First-principles data

Crystal & Case & Theory & Remark & Total electron-impact ionization cross section at 50 eV [Å²] & Total electron-impact ionization cross section at 70 eV [Å²] & Total electron-impact ionization cross section at 100 eV [Å²] & Total electron-impact ionization cross section at 200 eV [Å²] & Total electron-impact ionization cross section at 500 eV [Å²] & Total electron-impact ionization cross section at 1000 eV [Å²] \\
\hline
gaseous Co(tBu-dad) & name: (1,4-di-tert-butyl-1,4-diazabutadiene)cobalt & binary-encounter-Bethe (BEB) theory on G0W0 levels//ωB97X-D3(BJ) & not checked against measurements; a ground state's spin is unsure & 37.0 & 39.1 & 38.3 & 31.1 & 18.7 & 11.5 \\
gaseous TaCl3(NMe2) & name: trichloro(dimethylamido)tantalum & binary-encounter-Bethe (BEB) theory on G0W0 levels//ωB97X-D3(BJ) & not checked against measurements & 22.7 & 23.7 & 22.7 & 17.7 & 10.2 & 6.16 \\
gaseous BH2(NH3) & name: amminedihydridoboron & binary-encounter-Bethe (BEB) theory on G0W0 levels//ωB97X-D3(BJ) & not checked against measurements & 6.94 & 7.02 & 6.59 & 5.00 & 2.85 & 1.71 \\
gaseous WI2 & name: tungsten diiodide & binary-encounter-Bethe (BEB) theory on G0W0 levels//ωB97X-D3(BJ) & not checked against measurements & 17.5 & 17.2 & 15.7 & 11.5 & 6.39 & 3.78 \\
gaseous InCpMe & name: (cyclopentadienyl)(methyl)indium & binary-encounter-Bethe (BEB) theory on G0W0 levels//ωB97X-D3(BJ) & not checked against measurements & 20.0 & 20.8 & 20.0 & 15.8 & 9.33 & 5.69 \\
gaseous Ge(Me-amd)2 & name: bis(N,N'-dimethylacetamidinato)germanium & binary-encounter-Bethe (BEB) theory on Hartree-Fock orbitals with an ωB97M-V threshold & not checked against measurements & 30.2 & 32.1 & 31.2 & 24.8 & 14.5 & 8.80 \\
gaseous FeCl(CO)2 & name: dicarbonylchloroiron & binary-encounter-Bethe (BEB) theory on G0W0 levels//ωB97X-D3(BJ) & not checked against measurements; a ground state's spin is unsure & 11.9 & 13.0 & 13.2 & 11.3 & 7.16 & 4.49 \\
gaseous Ni(CO)2(py) & name: dicarbonyl(pyridine)nickel & binary-encounter-Bethe (BEB) theory on G0W0 levels//ωB97X-D3(BJ) & not checked against measurements & 21.8 & 23.8 & 24.1 & 20.6 & 13.1 & 8.22 \\
gaseous SiEt(NMe2)2 & name: bis(dimethylamido)(ethyl)silicon & binary-encounter-Bethe (BEB) theory on G0W0 levels//ωB97X-D3(BJ) & not checked against measurements & 26.2 & 27.4 & 26.4 & 20.6 & 11.9 & 7.17 \\
gaseous Ni(CO)2(PMe3) & name: dicarbonyl(trimethylphosphine)nickel & binary-encounter-Bethe (BEB) theory on G0W0 levels//ωB97X-D3(BJ) & not checked against measurements & 21.7 & 23.6 & 23.7 & 20.0 & 12.6 & 7.86 \\
gaseous AlH(NiPr2) & name: (diisopropylamido)hydridoaluminium & binary-encounter-Bethe (BEB) theory on G0W0 levels//ωB97X-D3(BJ) & not checked against measurements & 23.2 & 24.1 & 23.1 & 17.9 & 10.3 & 6.19 \\